{"compound": "HfGeO4", "space_group": "R-3m", "method": "GGA-PBEsol", "remark": "doubtful", "hole effective mass (harmonic mean over directions) [m_e]": 2.312}
{"compound": "GeSi2O6", "space_group": "C222, no. 21", "method": "PW91", "remark": "doubtful", "hole effective mass (harmonic mean over directions) [m_e]": 3.116}
{"compound": "Li2TaNbO6", "space_group": "R-3, no. 148", "system": "(0001) plane strained biaxially by +1.6%", "method": "GGA-PBE", "hole effective mass (harmonic mean over directions) [m_e]": 1.789}
{"compound": "ScAl3O6", "space_group": "Cm, no. 8", "system": "(100) plane strained biaxially by +2.4%", "method": "r²SCAN", "hole effective mass (harmonic mean over directions) [m_e]": 3.863, "strain energy per atom [meV per atom]": 11.33, "average of the two in-plane principal stresses (tension taken as positive) [GPa]": 7.392}